First-principles data

formula; case; theory; remark; result
α-cristobalite SiO₂(101) with 4.9 single Si-OH groups per nm²; "reaction O-Fe(iPr-amd)* + HCOOH → O-Fe(O2CH)* + HiPr-amd (co-reactant's ligand exchange; following O-H* + Fe(iPr-amd)2 → O-Fe(iPr-amd)* + HiPr-amd; the grafted Fe is bonded to one O and one OH of the surface; iPr-amd = N,N'-diisopropylacetamidinato), surface cell area 1.63 nm²"; HSE06-D3(BJ)//r²SCAN+rVV10; not checked against measurements; "adsorption energy before reaction (negative if bound) -0.72 eV; energy of reaction between isolated reactants and isolated products 0.18 eV; reaction energy from separated reactants to separated products, best site found -0.06 eV; reaction energy ΔE, separated reactants → adsorbed products (before desorption) -1.16 eV; energy required to desorb the gaseous product 1.34 eV"
otherwise H-covered Ge(001)-2×1; reaction SiF4(g) → SiF3* + F* (dissociative adsorption) at the two atoms of one dimer (bare Ge and bare Ge), 2.56 nm² cell; RPBE//r²SCAN+rVV10; not checked against measurements; "adsorption energy before reaction (negative if bound) 0.24 eV; E_rxn (product vs. separated reactants) -0.09 eV"
Si(100)-(2×1):H (one H per dimer atom); reaction Si-H* + InEt3 → Si-InEt2* + C2H6 (ligand exchange on a hydrogen-ended surface), 1.18 nm² surface cell; HSE06-D3(BJ)//r²SCAN+rVV10 with a ωB97M-V cluster correction; not checked against measurements; "reactant adsorption energy (negative if bound) -0.78 eV; E(separated products) − E(separated reactants) -1.35 eV; ΔE (separated reactants → adsorbed products, before desorption) -1.72 eV; ΔE_des (gaseous product) 0.37 eV"
(100) surface of Si₀.₅Ge₀.₅ in the 2×1 reconstruction with one H at each end of every dimer; etch step (*Ge)(*Si)(*SiH)GeH + H2O(g) → (*Ge)(*Si)GeH(OH) + *SiH2 (H2O breaking the Ge-Si dimer bond), Ge centre, starting bond lengths Ge–H 1.54 Å, Ge–Si 2.40 Å, Ge–Si 2.46 Å, Ge–Ge 2.44 Å, 2.46 Å bond cleaved, surface area per cell 1.22 nm²; rev-vdW-DF2//r²SCAN+rVV10; "not checked against measurements; one random arrangement of the alloy"; "reactant adsorption energy (negative if bound) -0.22 eV; energy of reaction (infinitely separated reactants to product) -0.05 eV"
otherwise clean InN(112̄0) surface; "reaction NH3(g) + Cl* → NH2* + HCl(g) (exchange with a surface group; the molecule's H atom bonds to the surface group's Cl atom, and the rest of the molecule stays on the surface) at a surface In atom, neighbouring N capped by H, 1.40 nm² simulation cell"; RPBE//r²SCAN+rVV10; "not checked against measurements; the reference surface relaxed to a lower form; the surface rearranged as it relaxed"; "adsorption energy before reaction (negative if bound) -1.10 eV; energy of reaction between isolated reactants and isolated products 1.32 eV"
hydroxylated m-HfO₂(1̄11) (2.3 terminal OH nm⁻², 2.3 bridging OH nm⁻²); "reaction Ru(dmbd)(CO)3 → Ru(dmbd)(CO)2* + CO (neutral ligand's displacement; dmbd = 2,3-dimethylbutadiene), surface cell area 1.31 nm²"; ωB97M-V//r²SCAN+rVV10; not checked against measurements; "adsorption energy before reaction (negative if bound) -1.11 eV; energy of reaction between isolated reactants and isolated products 0.02 eV; reaction energy from separated reactants to separated products, best site found -0.09 eV; reaction energy ΔE, separated reactants → adsorbed products (before desorption) -0.10 eV; energy required to desorb the gaseous product 0.12 eV"
bare (112̄0) face of 4H-SiC; etch step SF6(g) → 4 F (each on 1 Si) + SF2 (on 1 C) (SF6 breaking its S-F bond), surface unit cell of 1.07 nm²; HSE06-D3(BJ)//r²SCAN+rVV10; not checked against measurements; adsorption energy before reaction (negative if bound) -0.30 eV
clean InSb(110) surface; "reaction SiH4(g) → SiH3* + H* (dissociative adsorption; SiH3 goes to the Sb atom and H to the In atom) at two bonded surface atoms (bare In and bare Sb), surface cell area 1.80 nm²"; HSE06-D3(BJ)//r²SCAN+rVV10; not checked against measurements; "adsorption energy before reaction (negative if bound) -0.41 eV; E_rxn (product vs. separated reactants) 0.57 eV; ΔE_rxn from the separated reactants to the product, at the most favourable site found -0.37 eV"
diamond (110) face with all other surface sites capped by H atoms; "reaction SiH2(g) → SiH2* (addition to dangling bonds; the Si atom bridges the two sites) at two bonded surface atoms (bare C and bare C), surface cell area 1.07 nm²"; HSE06-D3(BJ)//r²SCAN+rVV10; "not checked against measurements; a structure isn't fully relaxed; one of the step's bonds has already formed"; adsorption energy before reaction (negative if bound) -2.33 eV